formula & case & method & remark & result \\
\hline
amorphous In-Ga-O with In:Ga = 2:1 & O atom (bonded to 2 In and 1 Ga; 3.81 Å from the defect) at interstitial H (charge -1; as a hydroxyl; nearest metals Ga at 2.4 Å, In at 2.6 Å, In at 2.6 Å, Ga at 2.8 Å and In at 2.9 Å) & DFT (r2SCAN) & not checked against measurements; a learned potential made the glass; metals trap two of the electrons, and in HSE06 such forms are almost never as stable as charge +1; without the cell's charged background, about 0.2 eV higher per unit of positive charge; with the core hole its sign may differ & initial-state ΔBE(O 1s) vs. the O mean in the defect-free film -0.06 eV; initial-state chemical shift of the O 1s XPS binding energy from the same atom's defect-free value 0.04 eV \\
InGaZnO$_4$ with an amorphous structure & O atom (bonded to 1 In, 1 Ga and 2 Zn; 3.45 Å from the defect) at an O vacancy (charge 0; the missing O was bonded to 1 In, 1 Ga and 2 Zn; nearest metals Zn at 1.5 Å, Ga at 2.0 Å, Zn at 2.3 Å, In at 2.9 Å and Ga at 3.3 Å) & DFT (r2SCAN) & not checked against measurements; a learned potential made the glass; with the core hole its sign may differ & initial-state ΔBE(O 1s) vs. the O mean in the defect-free film 0.04 eV; initial-state chemical shift of the O 1s XPS binding energy from the same atom's defect-free value 0.02 eV \\
non-crystalline In–Ga–Zn oxide with [In]:[Ga]:[Zn] = 4:2:3 & O atom (neighbours Zn at 1.99 Å (which has 4 O), In at 2.07 Å (4 O), In at 2.10 Å (6 O), Zn at 2.47 Å (4 O); 2.62 Å from the defect) at interstitial H (charge -1; as H on metal; nearest metals Zn at 1.7 Å, In at 2.0 Å, Zn at 2.4 Å, Ga at 3.2 Å and In at 3.2 Å) & DFT (r2SCAN) & not checked against measurements; a learned potential made the glass; usually not the lowest form at this charge; without the cell's charged background, about 0.2 eV higher per unit of positive charge; with the core hole its sign may differ & initial-state ΔBE(O 1s) vs. the O mean in the defect-free film -0.32 eV; initial-state chemical shift of the O 1s XPS binding energy from the same atom's defect-free value -0.63 eV \\
non-crystalline In–Ga–Zn oxide with [In]:[Ga]:[Zn] = 1:3:2 & O atom (bonded to 2 Ga and 1 Zn; 2.57 Å from the defect) at an O vacancy (charge 0; the missing O was bonded to 3 Ga; nearest metals Ga at 1.4 Å, Ga at 1.7 Å, Ga at 2.1 Å, Ga at 3.5 Å and Ga at 3.5 Å) & DFT (r2SCAN) & not checked against measurements; a learned potential made the glass; with the core hole its sign may differ & initial-state ΔBE(O 1s) vs. the O mean in the defect-free film 0.60 eV; initial-state chemical shift of the O 1s XPS binding energy from the same atom's defect-free value 0.24 eV \\
non-crystalline In–Ga–Zn oxide with [In]:[Ga]:[Zn] = 1:1:4 & O atom (bonded to 2 Ga and 1 Zn; 3.82 Å from the defect) (the higher in shift of 2 such) at interstitial H (charge +1; as a hydroxyl; nearest metals Zn at 2.3 Å, Zn at 2.5 Å, Zn at 2.5 Å, In at 2.6 Å and Ga at 2.7 Å) & DFT (r2SCAN) & not checked against measurements; a learned potential made the glass; without the cell's charged background, about 0.2 eV higher per unit of positive charge; with the core hole its sign may differ & initial-state ΔBE(O 1s) vs. the O mean in the defect-free film 0.38 eV; initial-state chemical shift of the O 1s XPS binding energy from the same atom's defect-free value 0.10 eV \\
amorphous In-Ga-Zn oxide (In:Ga:Zn = 2:1:1) & O atom (bonded to 1 In, 1 Ga and 2 Zn; 2.97 Å from the defect) at an O vacancy holding two H (charge +2; as one H on metal and a hydroxyl; the missing O was bonded to 2 In and 2 Zn; nearest metals Zn at 1.9 Å, In at 2.2 Å, In at 2.2 Å, Zn at 2.6 Å and Zn at 3.5 Å) & DFT (r2SCAN) & not checked against measurements; a learned potential made the glass; without the cell's charged background, about 0.2 eV higher per unit of positive charge; with the core hole its sign may differ & initial-state ΔBE(O 1s) vs. the O mean in the defect-free film 0.01 eV; initial-state chemical shift of the O 1s XPS binding energy from the same atom's defect-free value 0.19 eV \\
non-crystalline In–Ga–Zn oxide with [In]:[Ga]:[Zn] = 5:1:6 & O atom (bonded to 2 In and 1 Zn; 2.79 Å from the defect) at an O vacancy (charge 0; the missing O was bonded to 1 In, 1 Ga and 1 Zn; nearest metals Ga at 1.5 Å, Zn at 1.7 Å, In at 2.4 Å, Zn at 3.2 Å and In at 3.7 Å) & DFT (r2SCAN) & not checked against measurements; a learned potential made the glass; with the core hole its sign may differ & initial-state ΔBE(O 1s) vs. the O mean in the defect-free film -0.27 eV; initial-state chemical shift of the O 1s XPS binding energy from the same atom's defect-free value -0.03 eV \\
amorphous In-Ga-O with In:Ga = 1:1 & O atom (neighbours Ga at 2.01 Å (which has 5 O), In at 2.19 Å (5 O), In at 2.21 Å (6 O), Ga at 2.31 Å (4 O); 2.3 Å from the defect) at an O vacancy holding one H (charge +1; as H on metal; the missing O was bonded to 3 In and 1 Ga; nearest metals Ga at 1.8 Å, In at 2.3 Å, In at 2.4 Å, Ga at 3.2 Å and In at 3.3 Å) & DFT (r2SCAN) & not checked against measurements; a learned potential made the glass; without the cell's charged background, about 0.2 eV higher per unit of positive charge; with the core hole its sign may differ & initial-state ΔBE(O 1s) vs. the O mean in the defect-free film 0.17 eV; initial-state chemical shift of the O 1s XPS binding energy from the same atom's defect-free value 0.34 eV \\
amorphous In-Zn oxide (In:Zn = 1:3) & O atom (bonded to 1 In and 3 Zn; 3.78 Å from the defect) at interstitial H (charge +1; as a hydroxyl; nearest metals Zn at 2.5 Å, Zn at 2.5 Å, Zn at 2.6 Å, Zn at 2.6 Å and Zn at 2.6 Å) & DFT (r2SCAN) & not checked against measurements; a learned potential made the glass; includes a lasting rearrangement of the glass; without the cell's charged background, about 0.2 eV higher per unit of positive charge; with the core hole its sign may differ & initial-state ΔBE(O 1s) vs. the O mean in the defect-free film -0.42 eV; initial-state chemical shift of the O 1s XPS binding energy from the same atom's defect-free value 0.01 eV \\
non-crystalline In–Ga–Zn oxide with [In]:[Ga]:[Zn] = 1:1:2 & O atom (bonded to 1 In, 1 Ga and 1 Zn; 3.41 Å from the defect) at an O vacancy (charge 0; the missing O was bonded to 1 In and 2 Zn; nearest metals In at 1.8 Å, Zn at 1.8 Å, Zn at 2.2 Å, Zn at 2.8 Å and In at 3.4 Å) & DFT (r2SCAN) & not checked against measurements; a learned potential made the glass; with the core hole its sign may differ & initial-state ΔBE(O 1s) vs. the O mean in the defect-free film -0.23 eV; initial-state chemical shift of the O 1s XPS binding energy from the same atom's defect-free value -0.03 eV \\
amorphous In-Zn oxide (In:Zn = 1:2) & O atom (bonded to 4 Zn; 3.38 Å from the defect) at an O vacancy (charge 0; the missing O was bonded to 1 In and 3 Zn; nearest metals In at 1.3 Å, Zn at 1.7 Å, Zn at 2.4 Å, Zn at 2.6 Å and Zn at 3.5 Å) & DFT (r2SCAN) & not checked against measurements; a learned potential made the glass; with the core hole its sign may differ & initial-state ΔBE(O 1s) vs. the O mean in the defect-free film -0.14 eV; initial-state chemical shift of the O 1s XPS binding energy from the same atom's defect-free value 0.02 eV \\
amorphous Ga-Zn-O with Ga:Zn = 2:1 & O atom (neighbours Ga at 1.90 Å (which has 4 O), Zn at 1.98 Å (4 O), Zn at 2.05 Å (4 O), Zn at 2.10 Å (4 O); 1.75 Å from the defect) at an O vacancy (charge +2; the missing O was bonded to 2 Ga and 2 Zn; nearest metals Ga at 1.8 Å, Zn at 2.3 Å, Zn at 2.6 Å, Ga at 2.6 Å and Zn at 3.0 Å) & DFT (r2SCAN) & not checked against measurements; a learned potential made the glass; includes a lasting rearrangement of the glass; without the cell's charged background, about 0.2 eV higher per unit of positive charge; with the core hole its sign may differ & initial-state ΔBE(O 1s) vs. the O mean in the defect-free film 0.60 eV; initial-state chemical shift of the O 1s XPS binding energy from the same atom's defect-free value 1.83 eV \\
non-crystalline In–Ga–Zn oxide with [In]:[Ga]:[Zn] = 2:1:3 & O atom (of a hydroxyl; neighbours Zn at 1.97 Å (which has 4 O), Ga at 2.18 Å (5 O), In at 2.26 Å (6 O); H at 1.009 Å; 1.01 Å from the defect) at interstitial H (charge -1; as a hydroxyl; nearest metals Ga at 2.4 Å, Zn at 2.5 Å, Zn at 2.5 Å, In at 2.5 Å and Zn at 2.6 Å) & DFT (r2SCAN) & not checked against measurements; a learned potential made the glass; it may ionize in a larger cell; metals trap two of the electrons, and in HSE06 such forms are almost never as stable as charge +1; includes a lasting rearrangement of the glass; without the cell's charged background, about 0.2 eV higher per unit of positive charge; with the core hole its sign may differ & initial-state ΔBE(O 1s) vs. the O mean in the defect-free film 0.37 eV; initial-state chemical shift of the O 1s XPS binding energy from the same atom's defect-free value 0.89 eV \\
a-Al$_2$O$_3$-coated a-InGaZn$_4$O$_7$ & model's only O atom bonded to two Ga and two Zn in the amorphous InGaZn4O7 in a stack & PBEsol on HSE06 geometries & atoms' shifts narrowly missed their lab check; one small model of the interface & initial-state ΔE$_B$(O 1s) relative to the mean E$_B$ inside amorphous InGaZn$_4$O$_7$ 0.45 eV \\
amorphous In-Ga-Zn oxide (In:Ga:Zn = 3:1:2) & O atom (bonded to 3 In; 3.34 Å from the defect) at an O vacancy holding two H (charge +2; as one H on metal and a hydroxyl; the missing O was bonded to 2 In, 1 Ga and 1 Zn; nearest metals In at 2.0 Å, In at 2.2 Å, Ga at 2.2 Å, Zn at 2.9 Å and Ga at 3.4 Å) & DFT (r2SCAN) & not checked against measurements; a learned potential made the glass; without the cell's charged background, about 0.2 eV higher per unit of positive charge; with the core hole its sign may differ & initial-state ΔBE(O 1s) vs. the O mean in the defect-free film -0.43 eV; initial-state chemical shift of the O 1s XPS binding energy from the same atom's defect-free value 0.28 eV \\
non-crystalline In–Ga–Zn oxide with [In]:[Ga]:[Zn] = 1:3:6 & O atom (bonded to 1 Ga and 2 Zn; 2.92 Å from the defect) at an O vacancy holding one H (charge +1; as H on metal; the missing O was bonded to 1 Ga and 3 Zn; nearest metals Zn at 1.8 Å, Zn at 1.9 Å, Zn at 2.3 Å, Ga at 2.8 Å and Zn at 3.3 Å) & DFT (r2SCAN) & not checked against measurements; a learned potential made the glass; without the cell's charged background, about 0.2 eV higher per unit of positive charge; with the core hole its sign may differ & initial-state ΔBE(O 1s) vs. the O mean in the defect-free film 0.07 eV; initial-state chemical shift of the O 1s XPS binding energy from the same atom's defect-free value 0.26 eV \\
amorphous Ga-Zn-O with Ga:Zn = 1:1 & O atom (neighbours Ga at 1.83 Å (which has 4 O), Ga at 1.91 Å (3 O), Zn at 1.95 Å (4 O); 2.62 Å from the defect) at interstitial H (charge -1; as H on metal; nearest metals Ga at 1.6 Å, Zn at 2.4 Å, Ga at 3.0 Å, Ga at 3.2 Å and Zn at 3.3 Å) & DFT (r2SCAN) & not checked against measurements; a learned potential made the glass; usually not the lowest form at this charge; without the cell's charged background, about 0.2 eV higher per unit of positive charge; with the core hole its sign may differ & initial-state ΔBE(O 1s) vs. the O mean in the defect-free film -0.03 eV; initial-state chemical shift of the O 1s XPS binding energy from the same atom's defect-free value -0.48 eV \\
amorphous In-Ga-Zn oxide (In:Ga:Zn = 4:1:1) & O atom (bonded to 2 In and 1 Ga; to 3 In and 1 Ga without the defect; 3.64 Å from the defect) at interstitial H (charge -1; as a hydroxyl; nearest metals In at 2.3 Å, Zn at 2.4 Å, In at 2.5 Å, Zn at 2.5 Å and In at 2.7 Å) & DFT (r2SCAN) & not checked against measurements; a learned potential made the glass; it may ionize in a larger cell; metals trap two of the electrons, and in HSE06 such forms are almost never as stable as charge +1; without the cell's charged background, about 0.2 eV higher per unit of positive charge; with the core hole its sign may differ & initial-state ΔBE(O 1s) vs. the O mean in the defect-free film -0.93 eV; initial-state chemical shift of the O 1s XPS binding energy from the same atom's defect-free value -0.80 eV \\
non-crystalline In–Ga–Zn oxide with [In]:[Ga]:[Zn] = 1:2:1 & O atom (bonded to 2 In, 1 Ga and 1 Zn; 2.55 Å from the defect) at an O vacancy holding one H (charge +1; as H on metal; the missing O was bonded to 3 In and 1 Ga; nearest metals In at 1.9 Å, In at 2.5 Å, In at 2.6 Å, Ga at 2.7 Å and Zn at 3.0 Å) & DFT (r2SCAN) & not checked against measurements; a learned potential made the glass; includes a lasting rearrangement of the glass; without the cell's charged background, about 0.2 eV higher per unit of positive charge; with the core hole its sign may differ & initial-state ΔBE(O 1s) vs. the O mean in the defect-free film 0.64 eV; initial-state chemical shift of the O 1s XPS binding energy from the same atom's defect-free value 0.06 eV \\
non-crystalline In–Ga–Zn oxide with [In]:[Ga]:[Zn] = 5:1:3 & O atom (bonded to 2 In, 1 Ga and 1 Zn; 2.76 Å from the defect) at an O vacancy (charge +2; the missing O was bonded to 2 In and 1 Zn; nearest metals Zn at 2.2 Å, In at 2.3 Å, In at 2.7 Å, Zn at 3.2 Å and In at 3.3 Å) & DFT (r2SCAN) & not checked against measurements; a learned potential made the glass; without the cell's charged background, about 0.2 eV higher per unit of positive charge; with the core hole its sign may differ & initial-state ΔBE(O 1s) vs. the O mean in the defect-free film 0.22 eV; initial-state chemical shift of the O 1s XPS binding energy from the same atom's defect-free value 0.20 eV \\
non-crystalline In–Ga–Zn oxide with [In]:[Ga]:[Zn] = 10:1:1 & O atom (bonded to 4 In; 3.59 Å from the defect) at an O vacancy holding one H (charge +1; as H on metal; the missing O was bonded to 4 In; nearest metals In at 2.0 Å, In at 2.3 Å, In at 2.6 Å, In at 2.7 Å and Ga at 3.4 Å) & DFT (r2SCAN) & not checked against measurements; a learned potential made the glass; without the cell's charged background, about 0.2 eV higher per unit of positive charge; with the core hole its sign may differ & initial-state ΔBE(O 1s) vs. the O mean in the defect-free film -0.22 eV; initial-state chemical shift of the O 1s XPS binding energy from the same atom's defect-free value 0.02 eV \\
non-crystalline In–Ga–Zn oxide with [In]:[Ga]:[Zn] = 3:1:1 & O atom (bonded to 4 In; 2.36 Å from the defect) at an O vacancy (charge +2; the missing O was bonded to 4 In; nearest metals In at 2.4 Å, Ga at 2.4 Å, In at 2.6 Å, In at 2.7 Å and In at 2.7 Å) & DFT (r2SCAN) & not checked against measurements; a learned potential made the glass; the structure isn't a minimum in HSE06; without the cell's charged background, about 0.2 eV higher per unit of positive charge; with the core hole its sign may differ & initial-state ΔBE(O 1s) vs. the O mean in the defect-free film 0.72 eV; initial-state chemical shift of the O 1s XPS binding energy from the same atom's defect-free value 0.69 eV \\
In$_2$O$_3$ with an amorphous structure & O atom (bonded to 3 In; to 4 In without the defect; 3.86 Å from the defect) at interstitial H (charge -1; as a hydroxyl; nearest metals In at 2.6 Å, In at 2.7 Å, In at 2.8 Å, In at 2.9 Å and In at 2.9 Å) & DFT (r2SCAN) & not checked against measurements; a learned potential made the glass; it may ionize in a larger cell; metals trap two of the electrons, and in HSE06 such forms are almost never as stable as charge +1; includes a lasting rearrangement of the glass; without the cell's charged background, about 0.2 eV higher per unit of positive charge; with the core hole its sign may differ & initial-state ΔBE(O 1s) vs. the O mean in the defect-free film 0.36 eV; initial-state chemical shift of the O 1s XPS binding energy from the same atom's defect-free value 0.34 eV \\
amorphous In-Zn-O with In:Zn = 2:1 & O atom (bonded to 3 In; 1.96 Å from the defect) at an O vacancy (charge +2; the missing O was bonded to 3 In; nearest metals In at 2.2 Å, In at 2.2 Å, In at 2.8 Å, In at 3.3 Å and In at 3.6 Å) & DFT (r2SCAN) & not checked against measurements; a learned potential made the glass; includes a lasting rearrangement of the glass; without the cell's charged background, about 0.2 eV higher per unit of positive charge; with the core hole its sign may differ & initial-state ΔBE(O 1s) vs. the O mean in the defect-free film 0.05 eV; initial-state chemical shift of the O 1s XPS binding energy from the same atom's defect-free value 0.47 eV \\
Ga$_2$O$_3$ with an amorphous structure & O atom (bonded to 3 Ga; 3.33 Å from the defect) at interstitial H (charge -1; as a hydroxyl; nearest metals Ga at 2.6 Å, Ga at 2.6 Å, Ga at 2.8 Å, Ga at 2.8 Å and Ga at 2.9 Å) & DFT (r2SCAN) & not checked against measurements; a learned potential made the glass; metals trap two of the electrons, and in HSE06 such forms are almost never as stable as charge +1; without the cell's charged background, about 0.2 eV higher per unit of positive charge; with the core hole its sign may differ & initial-state ΔBE(O 1s) vs. the O mean in the defect-free film -0.46 eV; initial-state chemical shift of the O 1s XPS binding energy from the same atom's defect-free value 0.01 eV \\
non-crystalline In–Ga–Zn oxide with [In]:[Ga]:[Zn] = 2:2:1 & O atom (bonded to 2 In, 1 Ga and 1 Zn; 2.77 Å from the defect) at interstitial H (charge -1; as H on metal; nearest metals In at 1.7 Å, Ga at 2.5 Å, Ga at 2.6 Å, Zn at 3.2 Å and Ga at 3.3 Å) & DFT (r2SCAN) & not checked against measurements; a learned potential made the glass; usually not the lowest form at this charge; includes a lasting rearrangement of the glass; without the cell's charged background, about 0.2 eV higher per unit of positive charge; with the core hole its sign may differ & initial-state ΔBE(O 1s) vs. the O mean in the defect-free film -0.26 eV; initial-state chemical shift of the O 1s XPS binding energy from the same atom's defect-free value -0.09 eV \\
amorphous Ga-Zn-O with Ga:Zn = 1:2 & O atom (bonded to 4 Zn; 2.81 Å from the defect) at interstitial H (charge +1; as a hydroxyl; nearest metals Zn at 2.5 Å, Zn at 2.5 Å, Zn at 2.5 Å, Zn at 2.9 Å and Ga at 2.9 Å) & DFT (r2SCAN) & not checked against measurements; a learned potential made the glass; without the cell's charged background, about 0.2 eV higher per unit of positive charge; with the core hole its sign may differ & initial-state ΔBE(O 1s) vs. the O mean in the defect-free film 0.28 eV; initial-state chemical shift of the O 1s XPS binding energy from the same atom's defect-free value 0.09 eV \\
amorphous Ga-Zn oxide (Ga:Zn = 5:1) & O atom (bonded to 3 Ga and 1 Zn; 1.98 Å from the defect) at an O vacancy holding one H (charge +1; as H on metal; the missing O was bonded to 3 Ga; nearest metals Ga at 1.8 Å, Ga at 2.0 Å, Ga at 2.0 Å, Zn at 3.2 Å and Ga at 3.4 Å) & DFT (r2SCAN) & not checked against measurements; a learned potential made the glass; includes a lasting rearrangement of the glass; without the cell's charged background, about 0.2 eV higher per unit of positive charge; with the core hole its sign may differ & initial-state ΔBE(O 1s) vs. the O mean in the defect-free film 0.44 eV; initial-state chemical shift of the O 1s XPS binding energy from the same atom's defect-free value 0.53 eV \\